DFT results

[r²SCAN+D3(BJ)] LiCdPSe4 [I-4]: CBM effective mass = 1.11 m_0
[r2SCAN] ordered Mg0.25Zn0.75Se0.25Te0.75 [Cm]: CBM effective mass = 0.18 m_0
[PBEsol] GaIn4BP6 [Cm] (remark: doubtful: the gap is so narrow that the bands may be inverted): CBM effective mass = 0.50 m_0
[r2SCAN] Sn2PbTeO4Br2 [Amm2]: CBM effective mass = 0.55 m_0